## (100)-oriented BaPdInSn2 surface [I4mm], 4.8 Å thick film
LDA results
workfunction: 3.45 eV

## (001)-oriented Ag2ZnF5 surface [Cmcm], 10.6 Å thick film
HISS results
workfunction: 7.88 eV

## (001)-oriented Y2GeAs surface [Cmcm], 7.9 Å thick film
PBEsol results
workfunction: 3.44 eV

## MoRu2, (0001) film, about 13 Å thick
r2SCAN results
workfunction: 4.59 eV

## (001)-oriented ScNbSi surface [P4/nmm], 14.6 Å thick film
TASK results
workfunction: 2.01 eV

## (010)-oriented TaRu surface [Cmmm], 10.1 Å thick film
PBEsol results
workfunction: 4.27 eV

## (11-20)-oriented ScAuSi surface [P-6m2], 4.2 Å thick film
LDA results
workfunction: 4.57 eV

## SrAu2Zn2 [P4/nmm], (100) surface, 9.0 Å film
GAM results
workfunction: 3.44 eV

## (100)-oriented SrRuAgP surface [P4/nmm], 4.0 Å thick film
mBEEF results
workfunction: 4.00 eV

## (100)-oriented Be2SnGeP4 surface [I-4], 7.9 Å thick film
LDA results
workfunction: 5.05 eV

## LaNiIn [P-62m], (10-10) surface, 19.2 Å film
GAM results
workfunction: 2.76 eV

## (110)-oriented Ti2NbCN2 surface [I4mm], 4.3 Å thick film
WC results
workfunction: 2.86 eV